First-principles data

According to optB88-vdW, AlTi6SiC4 (P-6m2) (+3% isotropic strain within the (0001) plane) has a N(E) within ~0.4 eV of E_F of 0.330 states/eV per atom, a strain energy of 25.80 meV/atom and an average in-plane stress (tensile positive) of 10.62 GPa.